Simulation summary

- GeF4, sheet: r²SCAN+SOC electron affinity 5.5 eV